GGA-PBEsol gives chromium at the molybdenum position (15-fold site) in Mo3NiB3 in Cmcm, #63 (1 of 18 replaced) a ΔE_sub of 0.39 eV.

r2SCAN+D3(BJ) predicts that phosphorus at the selenium position in CaYSe2 in R-3m, #166 (1 of 14 replaced) has a ΔE_sub of 0.31 eV.

r²SCAN predicts that sulfur at the nitrogen position (next to 6 Hf) in ordered Hf0.75Zr0.25N in P-6m2, #187 (1 of 16 replaced) (remark: doubtful) has a ΔE_sub of 2.73 eV.

GGA-PBEsol predicts that yttrium at the ytterbium position (9-fold site) in Yb5Ag3 in Fmmm, #69 (1 of 20 replaced) (remark: doubtful) has a ΔE_sub of 0.09 eV.

HSE gives hydrogen at the oxygen position in zircon-type gadolinium vanadate (1 of 24 replaced) (remark: doubtful: it includes the strain energy of another functional's geometry) a ΔE_sub of 4.29 eV.

r²SCAN gives chlorine at the selenium position (site 1 of 2) in Zr6C2NSe3 in C2/m, #12 (1 of 9 replaced) a ΔE_sub of 0.35 eV.

DFT-LDA gives cadmium at the aluminum position in ordered In0.5Al0.5P0.5As0.5 in I212121, #24 (1 of 8 replaced) (remark: doubtful: it includes the strain energy of another functional's geometry) a ΔE_sub of 1.76 eV.

GGA-PBEsol predicts that Sb substituting for Ge in Ni5SnGe in P4/mmm (1 in 4) has a ΔE_sub of 0.81 eV.

vdW-DF2 predicts that lithium at the silicon position in Hf3Si2 in P4/mbm, #127 (1 of 12 replaced) has a ΔE_sub of 2.08 eV.

r²SCAN gives iron at the iridium position in La2IrPd in Fm-3m, #225 (1 of 8 replaced) (remark: doubtful: the run may have ended in a false, metastable or unconverged electronic or spin state) a ΔE_sub of 2.48 eV.

GGA-PBEsol predicts that Cu substituting for Mn in RbMnI3 in P63/mmc (1 in 6) has a ΔE_sub of 1.07 eV.

BLYP gives gallium at the germanium position in V5B2Ge in Fmmm, #69 (1 of 4 replaced) (remark: doubtful: it includes the strain energy of another functional's geometry) a ΔE_sub of 0.67 eV.